Crystal, Symmetry, Theory, Result
VNiPd, C2/m, r2SCAN, mean atomic volume 13 Å³/atom
C-type scandia, -, r2SCAN, elastic tensor component C11 287 GPa; elastic tensor component C12 130 GPa; elastic tensor component C44 92.5 GPa
Ta14NbMo, Cmmm, r2SCAN, wavelength of the dip in R(λ) 550 nm; reflectivity at the dip wavelength 41 %
SrRhIrGa2, I-4m2, r2SCAN, elastic tensor component C11 179 GPa; elastic tensor component C12 61.0 GPa; elastic tensor component C13 59.7 GPa; elastic tensor component C33 113 GPa; elastic tensor component C44 44.8 GPa; elastic tensor component C66 60.4 GPa